DFT results

Ba2SnPbO6 [Fm-3m] by LDA (VWN) (remark: doubtful: it includes the strain energy of another functional's geometry) => mixing energy relative to BaSnO3 and BaPbO3 in the Pm-3m structure 2.447 meV atom⁻¹